Calculated properties

HSE06 on r2SCAN geometries predicts that an In atom (with a share of the trapped electrons; neighbours O at 2.09, 2.20, 2.37 and 2.59 Å; nearest metal Ga at 2.75 Å; 2.71 Å from the defect) at interstitial H (charge -1; as a hydroxyl; nearest metals Zn at 2.2 Å, In at 2.6 Å, Ga at 2.6 Å, In at 2.7 Å and In at 2.8 Å) in non-crystalline InGaZnO4 formed by cooling at 3 kelvin per picosecond (remark: such values missed their lab check, which had only other elements; a learned potential made the glass; metals trap two of the electrons, and in HSE06 such forms are almost never as stable as charge +1; includes a lasting rearrangement of the glass) has a C_Q (e²qQ/h) of ¹¹⁵In of -449 MHz and a quadrupolar asymmetry parameter η_Q of 0.75.
HSE predicts that Cu incorporated on the Al sublattice in alpha-alumina (#167) (charge +1, spin 1/2, about C1 symmetry, nucleus: O with 3 Al at 1.87 to 1.99 Å and 1 Cu at 1.96 Å, 1.96 Å from the atom with the most spin) has a l = 1 component of the spin population in the atom's PAW sphere of 0.102 electrons.